According to PBE0-D3(BJ), gaseous MoCl5(OH) has a shortest Mo–Cl bond distance between the central atom and a ligand of 2.270 Å, a maximum Mo-Cl distance between the central atom and its ligands of 2.356 Å, a Mo-L bond length (L bound through O) of 1.834 Å, an IAO partial charge of the central Mo atom of 1.41 e and a net Bader charge on the Mo center of 2.45 e.